DFT results

crystal & symmetry & case & functional & remark & result \\
\hline
La₂CdCu & P4/mmm, No. 123 & with the lattice vectors of La₂AgCu & DFT-PBEsol & without LO-TO splitting & ω_max(Γ) 123 cm⁻¹ \\
chalcopyrite cadmium tin arsenide & I4̄2d, No. 122 & +0.8% biaxial strain parallel to (110) & DFT-PBEsol & - & E_strained − E_unstrained 1.114 meV atom⁻¹; ⟨σ∥⟩ (tension positive) 0.790 GPa \\